formula; space group; functional; E_g (r2SCAN+SOC) [eV]
C24H34N4NiS4; P-1; r2SCAN + SOC; 1.82
K2BaSbF; P4/mmm; r2SCAN + SOC; 0.74
Rb3BAsP; Cc; r2SCAN + SOC; 1.99
Li7N2Br; Cmmm; r2SCAN + SOC; 2.13
KTl; Cmce; r2SCAN + SOC; 0.23
K2Li3GaO4; P21/c; r2SCAN + SOC; 4.36
C13H14N2O2; P-1; r2SCAN + SOC; 3.59
ordered GeTe0.5Se0.5; Pmc21; r2SCAN + SOC; 0.24